Calculated properties

caesium calcium bromide (CsCaBr3) [Cmcm], (100) surface, 8.6 Å thick by BLYP => ionization potential 5.30 eV
B4P2AsSb (11-20) [R3m], 6.7 Å thick by DFT-PBEsol => ionization potential 5.19 eV
SnCa3Se4, thin film exposing the (110) face, ~12 Å thick ({100} of the parent cubic lattice) by hybrid DFT (HSE06) => ionization potential 4.20 eV
In2Al2AsSb3 [P1], (010) surface, 6.6 Å film by DFT (r2SCAN) => ionization potential 5.02 eV
TaYN2O (100) [Pnma], 11.4 Å thick by r²SCAN+rVV10 => ionization potential 5.69 eV
SbSeCl, isolated sheet by rVV10 (remark: doubtful) => ionization potential 5.92 eV
BiLiF4 (101) [I4_1/a], 14.3 Å thick by DFT (r2SCAN) => ionization potential 7.06 eV
ordered CdSe0.5Te0.5 (100) [P4/nmm], 8.3 Å thick by PBEsol+D3(BJ) => ionization potential 4.83 eV
AlSr2GeP (010) [P2_1/m], 16.9 Å thick by DFT (r2SCAN) => ionization potential 3.50 eV
NaAlP2Se6, As substituting for P in a sheet, 7.14% As by MS0 => ionization potential 6.49 eV
ordered Rb0.2Na0.8I (010) [C2/m], 4.6 Å thick by HSE03 => ionization potential 6.19 eV
ordered AlP0.75As0.25 (11-20) [P3m1], 7.8 Å thick by DFT-PBEsol => ionization potential 5.76 eV
HgCd3S2Te2 (11-20) [P3m1], 10.9 Å thick by r²SCAN+D3(BJ) => ionization potential 5.44 eV
IrKSe2 (11-20) [R-3m], 11.6 Å thick by N12-SX => ionization potential 3.79 eV
VSn2S4Se2 [C2/m], sheet, 2 layers by HSE06+D3(BJ) (remark: doubtful: this k-mesh is coarse for a metal) => ionization potential 6.49 eV
VHf4S8Se2 [Cm], isolated sheet, 1-layer-thick film by HSE06+D3(BJ) (remark: doubtful: the reference from which the result counts may be unsound) => ionization potential 6.52 eV